{"formula": "slab model of the tetragonal ZrO2 (001) surface (P42/nmc, free-standing, 6 cation layers)", "case": "indexed on a 3.6 × 3.6 × 5.2 Å cell, with 1 × (O replaced by 2 F) on each face per 26 Å² cell", "xc": "r²SCAN+rVV10", "remark": "not checked against measurements; the film left that phase as it relaxed, and what it became depends on the search", "⟨M–F⟩ bond length of 2-coordinated surface F atoms [Å]": 2.14, "mean QTAIM charge of surface F with 2 nearest-neighbour cations [e]": -0.76, "⟨M–O⟩ bond length of 2-coordinated surface O atoms [Å]": 1.95, "mean QTAIM charge of surface O with 2 nearest-neighbour cations [e]": -1.16, "⟨M–O⟩ bond length of 3-coordinated surface O atoms [Å]": 2.14, "mean QTAIM charge of surface O with 3 nearest-neighbour cations [e]": -1.35}
{"formula": "slab model of the tetragonal HfO2 (001) surface (P42/nmc, free-standing, 8 cation layers)", "case": "indexed on a 3.6 × 3.6 × 5.2 Å cell, with 2 × (O replaced by 2 F) on each face per 25 Å² cell", "xc": "r²SCAN+rVV10", "remark": "not checked against measurements; the film left that phase as it relaxed, and what it became depends on the search", "⟨M–F⟩ bond length of 2-coordinated surface F atoms [Å]": 2.12, "mean QTAIM charge of surface F with 2 nearest-neighbour cations [e]": -0.73}
{"formula": "slab model of the tetragonal Hf0.5Zr0.5O2 (001) surface (P42/nmc, free-standing, 2 cation layers)", "case": "indexed on a 3.6 × 3.6 × 5.2 Å cell, Hf and Zr in alternate planes, with 2 × (O replaced by 2 F) on each face per 26 Å² cell", "xc": "r²SCAN+rVV10", "remark": "not checked against measurements; the film left that phase as it relaxed, and what it became depends on the search", "⟨M–F⟩ bond length of 2-coordinated surface F atoms [Å]": 2.10, "mean QTAIM charge of surface F with 2 nearest-neighbour cations [e]": -0.74, "⟨M–O⟩ bond length of 3-coordinated surface O atoms [Å]": 2.09, "mean QTAIM charge of surface O with 3 nearest-neighbour cations [e]": -1.31}